Computed values

C14H20FNOS in P2_1, #4
functional: r2SCAN+rVV10
effective mass of electrons: 5.80 mₑ

ZrGa2Sr3O8 in P-3m1, #164
functional: DFT-r2SCAN
effective mass of electrons: 0.48 mₑ

C14H12F2MnO6 in P2_1/c, #14
functional: r2SCAN+rVV10
effective mass of electrons: 2.80 mₑ

NiZnNa2F6 in P2_1/c, #14
functional: r2SCAN+U
effective mass of electrons: 3.80 mₑ

chalcopyrite-type ZnSiP2
functional: DFT-r2SCAN
effective mass of electrons: 0.36 mₑ
lab value: electron mass 0.11 m_e

ReK2H9 in P-62m, #189
functional: DFT-r2SCAN
effective mass of electrons: 3.90 mₑ

Li5SbS in P4/mmm
functional: DFT-r2SCAN
effective mass of electrons: 0.46 mₑ

CPO2NF2 in I-4, #82
functional: r2SCAN+rVV10
effective mass of electrons: 8.90 mₑ

CuLa2RbSe3S in Cmcm, #63
functional: r2SCAN+rVV10
effective mass of electrons: 0.67 mₑ

C13H22B2N2Zn in P-1, #2
functional: r2SCAN+rVV10
effective mass of electrons: 3.00 mₑ

K2ScPuO6 in Fm-3m
functional: DFT-r2SCAN
effective mass of electrons: 8.50 mₑ

Sn3AgK3Se8 in P4/nbm, #125
functional: r2SCAN+rVV10
effective mass of electrons: 0.57 mₑ